DFT results

- Cs2Na2SnSi11As10P2 in Pm: r2SCANh calculated least direct gap 2.09 eV, density 3.32 g/cm³, energy above competing phases 17 meV/atom